Calculated properties

BaZnSiS₄ in Ama2, no. 40
functional: r2SCAN+rVV10
hydrostatic piezoelectric coefficient d_h: 2.8 pC/N
lowest eigenvalue of the piezoelectric strain tensor d_3jk (field along polar axis 3): -0.8 pC/N
largest shear piezoelectric strain constant: 3.8 pC/N
maximum thickness-shear mode (TSM) coupling k²: 0.5 %

YMg4Zr3 in Im-3m, (211) surface
functional: DFT (r2SCAN)
work function φ: 3.61 eV

Li₂SiP₂ in Fdd2, no. 43, carriers: both
functional: HSE06 with spin-orbit coupling where it matters, averaged at 300 K, over all directions
avg. m_h* at the HSE06 level: 0.78 m₀

K₃HTe in Pm3̄m, no. 221, temperature: 900, bands: hse06, carriers: holes, doping: 19
functional: r2SCAN's bands fitted to HSE06's (with spin-orbit coupling)
energy gap E_g of the band structure used, at the HSE06+SOC level: 3.63 eV